According to transition-state theory on optB88-vdW//r2SCAN+rVV10 (no better than guessing on published processes), the initial uptake of bis(ethylbenzene)molybdenum with no inhibitor on bare Mo(110) versus α-cristobalite SiO2(101) with 4.9 Si-H per nm² (precursor at 10 Pa) (remark: r2SCAN+rVV10 missed its lab check on sticking probabilities; first steps on ideal surfaces, not a film's selectivity; the limits are for a further step that takes 1 s or no time; this approach missed its lab check on selectivity; uptake on H-terminated cristobalite is rough; uptake on Mo(110) may be too high) has a lower bound on log10[r(Mo(110))/r(H-terminated cristobalite)] at 150 °C of 15.7, a lower bound on log10[r(Mo(110))/r(H-terminated cristobalite)] at 250 °C of 13.5, a lower bound on log10[r(Mo(110))/r(H-terminated cristobalite)] at 350 °C of 12.0, an upper bound on log10 of the ratio of the uptake rate on Mo(110) to that on H-terminated cristobalite at 150 °C of 24.6, an upper bound on log10 of the ratio of the uptake rate on Mo(110) to that on H-terminated cristobalite at 250 °C of 21.1 and an upper bound on log10 of the ratio of the uptake rate on Mo(110) to that on H-terminated cristobalite at 350 °C of 18.3.